First-principles data

PBE run on NbTiO4 in Cmmm finished: ΔHf = -2.9 eV/atom
SevenNet-l3i5 (machine-learned potential) run on AlGaO3 in R3 finished: ΔHf = -2.4 eV/atom
PBEsol run on Cu4InGa3O8 in P-3m1 finished: ΔHf = -1.3 eV/atom
MACE-MPA-0 (machine-learned potential) run on ordered ZnS0.5Se0.5 in P-4m2 finished: ΔHf = -0.8 eV/atom